With SevenNet-l3i5 (machine-learned potential), we obtain for Ni_Ir in A15 IrMo3 (1/8 substitution) a substitution energy of 0.48 eV. Calculations on B_C in PdCs2C2 (P-3m1) (1/12 substitution) with r2SCAN (remark: doubtful) yield a substitution energy of 1.59 eV. With MACE-MPA-0 (machine-learned potential), we obtain for Ge_Bi in Ca3TiCBi2 (P-6m2) (1/8 substitution) a substitution energy of 0.42 eV. Calculations on W_Ta in ordered Ta0.2Nb0.8N (P-6m2) (1/4 substitution) with optB88-vdW (remark: doubtful: it includes the strain energy of another functional's geometry) yield a substitution energy of 1.50 eV. Calculations on H_O in BiTaK2O6 (Fm-3m) (1/18 substitution) with SevenNet-l3i5 (machine-learned potential) yield a substitution energy of 1.96 eV. Calculations on Al_Ge in Ge2As2Te5 (P-3m1) (1/8 substitution) with PW91 (remark: doubtful: it includes the strain energy of another functional's geometry) yield a substitution energy of -0.32 eV. With LDA, we obtain for Sb_Se in ordered ZnSe0.5Te0.5 (R3m) (1/7 substitution) (remark: doubtful: it includes the strain energy of another functional's geometry) a substitution energy of 1.99 eV. With r2SCAN, we obtain for As_S in ordered Cd0.5Zn0.5Se0.5S0.5 (Pmm2) (1/8 substitution) a substitution energy of 2.47 eV. Calculations on Sb substituting for Se (next to 2 Mo and 1 W) in a sheet of WMoSe4 (1 in 24) with r2SCAN yield a substitution energy of 2.23 eV. Calculations on Sb substituting for Ge (site 2 of 6) in Ge3Si2 (P1) (1 in 18) with r2SCAN (remark: doubtful: it includes the strain energy of another functional's geometry) yield a substitution energy of 1.07 eV. Calculations on Bi_Te (site 3 of 6) in ZnHg2Te3 (P1) (1/12 substitution) with PET-OMAD-S (machine-learned potential) yield a substitution energy of 1.25 eV. With rVV10, we obtain for Si_P in BP (R3m) (1/25 substitution) (remark: doubtful) a substitution energy of 1.39 eV. Calculations on Ge_In in epsilon-In2S3 (1/12 substitution) with PBEsol yield a substitution energy of 1.28 eV. With PET-MAD-S 1.6 (machine-learned potential), we obtain for Hf substituting for Nb in TaNb3N4 (P-6m2) (1 in 9) a substitution energy of -0.85 eV. With MACE-MPA-0 (machine-learned potential), we obtain for Hf_Ti in NbTaTiC3 (P3m1) (1/4 substitution) a substitution energy of -0.21 eV. Calculations on Fe_W in bcc W (1/32 substitution) with PET-OMat-S (machine-learned potential) yield a substitution energy of 1.05 eV. With PET-OMat-S (machine-learned potential), we obtain for As_Si (next to 1 Mo, 5 Pt and 2 Si) in Pt2MoSi3 (Pmc21) (1/12 substitution) a substitution energy of 1.00 eV. With PBE+D3, we obtain for Te_As in ordered AlAs0.5Sb0.5 (P-4m2) (1/8 substitution) (remark: doubtful: it includes the strain energy of another functional's geometry) a substitution energy of 0.98 eV. Calculations on Hg_Cd (site 2 of 2) in Cd2MgS3 (P63mc) (1/12 substitution) with r2SCAN yield a substitution energy of 1.24 eV. With revPBE, we obtain for Br_S in Bi2Pt3S2 (I213) (1/8 substitution) (remark: doubtful: it includes the strain energy of another functional's geometry) a substitution energy of 0.90 eV. Calculations on Sn_As in famatinite-type Cu3AsSe4 (1/4 substitution) with MACE-MPA-0 (machine-learned potential) yield a substitution energy of -1.09 eV. With PBE, we obtain for Hg_Al in ordered Ga0.75Al0.25As (P3m1) (1/4 substitution) a substitution energy of 1.80 eV. With PBEsol, we obtain for B substituting for C in TaSiC2 (P-4m2) (1 in 16) (remark: doubtful: it includes the strain energy of another functional's geometry) a substitution energy of 0.52 eV. Calculations on Mn_Ti (next to 4 Mo and 6 Si) in Ti2MoNbSi4 (Pmm2) (1/8 substitution) with PBEsol yield a substitution energy of 0.89 eV. Calculations on As substituting for P (site 1 of 4) in InGa3P4 (R3m) (1 in 16) with PBE (remark: doubtful: it includes the strain energy of another functional's geometry) yield a substitution energy of 0.27 eV. With PBE, we obtain for F_O (next to 2 Ge) in GeSiN2O (Cm) (1/6 substitution) a substitution energy of 1.59 eV. Calculations on Si_Ga in ordered Ga0.5Al1.5O3 (R3) (1/4 substitution) with SevenNet-l3i5 (machine-learned potential) yield a substitution energy of -0.25 eV. Calculations on Cd substituting for Bi (6-fold site) in LaBi2FeO6 (R3) (1 in 6) with r2SCAN (remark: doubtful: it includes the strain energy of another functional's geometry) yield a substitution energy of 0.79 eV. Calculations on F_N in Ti2CN (R-3m) (1/7 substitution) with SevenNet-l3i5 (machine-learned potential) yield a substitution energy of -0.80 eV. With PBEsol, we obtain for La_Ce in Co2CeSi2 (I4/mmm) (1/5 substitution) a substitution energy of 0.21 eV. Calculations on Rb substituting for K in KNaMg2F6 (P4/mmm) (1 in 4) with PBE+D4 yield a substitution energy of 0.19 eV. Calculations on As_P (next to 6 Os and 3 Zr) in OsZrP (P31m) (1/9 substitution) with MACE-MPA-0 (machine-learned potential) yield a substitution energy of 1.04 eV.